Computed values

Formula  Case  Functional  Remark  Shortest bond from adsorbate F to surface Mo [Å]  F-H bond length within the adsorbate [Å]
HF adsorbed on F-precovered (8.9 nm⁻²) Si-terminated Mo3Si(110)  1.35 nm² cell  rev-vdW-DF2  the surface itself rearranges  2.25  0.99